Simulation summary

compound & space group & case & method & remark & result \\
\hline
AgBa$_2$ReO$_6$ & Fm$\bar{3}$m & - & DFT (PBEsol) & doubtful & hole effective mass m$_h$* harmonically averaged over directions 0.619 m₀ \\
RbGaCl$_3$ & C2/m & - & r²SCAN+D3(BJ)-ATM & - & hole effective mass m$_h$* harmonically averaged over directions 2.702 m₀ \\
ordered In$_{0.2}$Al$_{0.8}$As$_{0.8}$P$_{0.2}$ & R3m & - & HLE17 & - & hole effective mass m$_h$* harmonically averaged over directions 0.312 m₀ \\
Al4GaInTe6 & Cm & - & r²SCAN+D4 & - & hole effective mass m$_h$* harmonically averaged over directions 0.499 m₀; formation energy referenced to the C2/m phases of GaAl$_2$Te$_3$ and InAl$_2$Te$_3$ 3.006 meV per atom \\
Ba2ZnCd3O6 & C2 & - & r²SCAN+D3(BJ)-ATM & doubtful & hole effective mass m$_h$* harmonically averaged over directions 1.048 m₀ \\
ordered Mg$_{0.5}$Cd$_{0.5}$SiP$_2$ & I$\bar{4}$ & - & DFT (LDA) & - & hole effective mass m$_h$* harmonically averaged over directions 0.346 m₀; isotropic shear modulus μ (Hill approximation) 38.27 GPa; Hill Young's modulus E$_H$ 99.68 GPa; max. Γ phonon freq. (computed cell) 483.4 cm^-1; formation energy referenced to the I$\bar{4}$2d phases of MgSiP$_2$ and CdSiP$_2$ -1.807 meV per atom; Poisson's ratio (Hill) 0.302 \\
ordered Mg$_2$In$_{0.5}$Ga$_{0.5}$BiN$_4$ & Pm & - & optB88-vdW & - & hole effective mass m$_h$* harmonically averaged over directions 2.302 m₀ \\
ordered SrSe$_{0.8}$Te$_{0.2}$ & I4/m & - & DFT (PBEsol) & - & hole effective mass m$_h$* harmonically averaged over directions 0.392 m₀; isotropic shear modulus μ (Hill approximation) 27.31 GPa; Hill Young's modulus E$_H$ 67.58 GPa; elastic constant C$_{11}$ 92.77 GPa; elastic constant C$_{12}$ 22.75 GPa \\
ordered In$_{0.25}$Al$_{0.75}$As & Pm & on the lattice of InAl3P4 & GLLB-SC & - & hole effective mass m$_h$* harmonically averaged over directions 0.339 m₀ \\
Ba2SrTeS2 & Cm & - & DFT (r2SCAN) & - & hole effective mass m$_h$* harmonically averaged over directions 0.547 m₀; formation energy referenced to the P$\bar{3}$m1 phases of Ba$_2$SrS$_3$ and Ba$_2$SrTe$_3$ 53.88 meV per atom \\
Ca$_2$CN$_2$BrI & Cm & - & DFT (r2SCAN) & doubtful & hole effective mass m$_h$* harmonically averaged over directions 0.955 m₀ \\
ordered Cs$_{0.5}$K$_{0.5}$Se$_3$At & R3 & - & AK13 & doubtful & hole effective mass m$_h$* harmonically averaged over directions 5.201 m₀ \\
MgZn4S2Se3 & R3m & - & DFT (r2SCAN) & - & hole effective mass m$_h$* harmonically averaged over directions 0.393 m₀ \\
Cu$_3$AgBr$_4$ & P$\bar{4}$3m & - & GFN1-xTB (tight binding) & - & hole effective mass m$_h$* harmonically averaged over directions 2.324 m₀; isotropic shear modulus μ (Hill approximation) 9.04 GPa; Hill Young's modulus E$_H$ 25.51 GPa; max. Γ phonon freq. (computed cell) 179.8 cm^-1; formation energy referenced to the F$\bar{4}$3m phases of CuBr and AgBr -8.311 meV per atom; Poisson's ratio (Hill) 0.411 \\
CsAu$_3$Te$_2$ & P$\bar{3}$m1 & - & DFT (PBEsol) & - & hole effective mass m$_h$* harmonically averaged over directions 0.623 m₀; isotropic shear modulus μ (Hill approximation) 5.44 GPa; Hill Young's modulus E$_H$ 14.20 GPa; elastic constant C$_{11}$ 21.35 GPa; elastic constant C$_{12}$ 9.85 GPa \\
GaAl$_3$P$_3$N & Pmm2 & - & DFT (r2SCAN) & - & hole effective mass m$_h$* harmonically averaged over directions 0.360 m₀ \\
In$_2$LuAlSe$_6$ & R3 & - & DFT (PBEsol) & - & hole effective mass m$_h$* harmonically averaged over directions 0.738 m₀; isotropic shear modulus μ (Hill approximation) 25.91 GPa; Hill Young's modulus E$_H$ 69.00 GPa; elastic constant C$_{11}$ 106.3 GPa; elastic constant C$_{12}$ 54.99 GPa; elastic constant C$_{13}$ 47.70 GPa \\
ordered Mg$_{0.5}$Zn$_{3.5}$S$_3$O & P3m1 & - & DFT (PBEsol) & - & hole effective mass m$_h$* harmonically averaged over directions 0.445 m₀; isotropic shear modulus μ (Hill approximation) 32.76 GPa; Hill Young's modulus E$_H$ 87.34 GPa; elastic constant C$_{11}$ 129.9 GPa; elastic constant C$_{12}$ 65.89 GPa; elastic constant C$_{13}$ 58.29 GPa \\
YSc$_3$O$_8$ & Cm & - & TM & doubtful & hole effective mass m$_h$* harmonically averaged over directions 2.674 m₀ \\
TlHPbF$_6$ & P1 & - & DFT (r2SCAN) & doubtful & hole effective mass m$_h$* harmonically averaged over directions 3.101 m₀ \\
Cs$_2$LiRhBr$_6$ & P$\bar{3}$m1 & - & MN15-L & doubtful & hole effective mass m$_h$* harmonically averaged over directions 2.947 m₀ \\
Cs2MoOCl5 & I4mm & - & DFT (PBEsol) & - & hole effective mass m$_h$* harmonically averaged over directions 2.584 m₀; isotropic shear modulus μ (Hill approximation) 5.94 GPa; Hill Young's modulus E$_H$ 15.12 GPa; elastic constant C$_{11}$ 18.10 GPa; elastic constant C$_{12}$ 5.55 GPa; elastic constant C$_{13}$ 8.50 GPa \\
ordered Cs$_{0.2}$K$_{0.8}$H & C2/m & - & DFT (LDA) & - & hole effective mass m$_h$* harmonically averaged over directions 1.384 m₀ \\
Sr$_4$H$_3$F$_5$ & P$\bar{4}$3m & - & DFT (PBEsol) & - & hole effective mass m$_h$* harmonically averaged over directions 4.982 m₀; isotropic shear modulus μ (Hill approximation) 32.00 GPa; Hill Young's modulus E$_H$ 81.30 GPa; max. Γ phonon freq. (computed cell) 903.1 cm^-1; formation energy referenced to the Fm$\bar{3}$m phases of SrF$_2$ and SrH$_2$ 2.150 meV per atom; Poisson's ratio (Hill) 0.270 \\